Simulation summary

Within LAK ΔSCF on r2SCAN geometries, a Ga atom (with a share of the trapped electrons; neighbours O at 1.88, 1.90 and 1.93 Å; nearest metal In at 2.70 Å; 1.42 Å from the defect) at an O vacancy (charge 0; the missing O was bonded to 1 In and 3 Ga; nearest metals Ga at 1.4 Å, In at 2.0 Å, Ga at 2.3 Å, Ga at 2.6 Å and Ga at 3.5 Å) in amorphous multicomponent oxide with In, Ga and Zn cations in a mole ratio of 1:2:1 (remark: not checked against measurements; a learned potential made the glass) is found to have a Ga 2p core-level shift (CLS) from the mean Ga binding energy in the pristine film of -0.29 eV.

A Ga atom (neighbours O at 1.83, 1.87, 1.97, 1.99 and 2.03 Å; nearest metal Ga at 2.92 Å; 2.38 Å from the defect) at interstitial H (charge +1; as a hydroxyl; nearest metals Ga at 2.3 Å, Ga at 2.4 Å, Ga at 2.5 Å, Ga at 2.6 Å and Ga at 3.4 Å) in Ga-Zn-O in the amorphous phase (Ga:Zn at. ratio 5:1) was studied in HSE06 ΔSCF on r2SCAN geometries (remark: not checked against measurements; a learned potential made the glass; includes a lasting rearrangement of the glass; without the cell's charged background, about 0.2 eV higher per unit of positive charge), where its Ga 2p core-level shift (CLS) from the mean Ga binding energy in the pristine film equals 0.19 eV.

Within HSE06 ΔSCF on r2SCAN geometries, a Ga atom (neighbours O at 1.91, 1.91, 1.95, 1.96, 1.98 and 2.29 Å; nearest metal Ga at 2.88 Å; 2.48 Å from the defect) at interstitial H (charge +1; as a hydroxyl; nearest metals Ga at 2.4 Å, Ga at 2.5 Å, Ga at 2.5 Å, Ga at 2.6 Å and Ga at 3.0 Å) in amorphous Ga2O3 (remark: not checked against measurements; a learned potential made the glass; without the cell's charged background, about 0.2 eV higher per unit of positive charge) is found to have a Ga 2p core-level shift (CLS) from the mean Ga binding energy in the pristine film of -0.22 eV.